Calculated properties

crystal  symmetry  theory  remark  net magnetization [μ_B/atom]
Mo5O14Cl2  Cm, no. 8  r2SCAN+rVV10  -  0.0
MgBe2O3  Cc, no. 9  HSE  -  0.0
K4MgFeSe4  I222, no. 23  r²SCAN  -  0.0
Ge2SeS3  P222_1, no. 17  r²SCAN  -  0.0
Ca5B3N6  Im-3m, no. 229  r2SCAN+rVV10  -  0.0
zirconium cobalt hydride  Cmcm, no. 63  r2SCAN+rVV10  -  0.0
CaLaAl2  Ama2, no. 40  r²SCAN  -  0.0
Ti4Nb2Te6Se3  Cm, no. 8  r2SCAN+D4  -  0.2
KMn5O10  I4/m, no. 87  r2SCAN+U  the magnetic order is undecided  0.2
Cr2O2(BO3)  C2/c, no. 15  GGA-PBE  -  0.0
barium titanium sulfide  C222_1, no. 20  r2SCAN+rVV10  -  0.0
rhodium vanadate  Cm, no. 8  r²SCAN  -  0.0
barium thorate  I4/mmm, no. 139  r²SCAN  -  0.0
MnAlSi  F222, no. 22  GGA-PBE  -  0.0
CuMn(TeO3)2  P2_1/c, no. 14  r²SCAN  -  0.0
Be2B3  I-4, no. 82  GGA-PBE  -  0.0
LuThPd  Pnma  r²SCAN  -  0.0
VBO4  R-3, no. 148  r²SCAN  -  0.0
KTlI2  Cmm2, no. 35  r²SCAN  -  0.0
Li2PdF6  P4_2/mnm, no. 136  r²SCAN  -  0.0
TiMnNi2Be4  I4/mmm, no. 139  r2SCAN+rVV10  -  0.1
CrRu  Cmcm, no. 63  r²SCAN  -  0.0
Ba2FeTiO6  I4/mmm, no. 139  GGA-PBE  -  0.0
Zr5Pb2C3  R-3m, no. 166  r²SCAN  -  0.0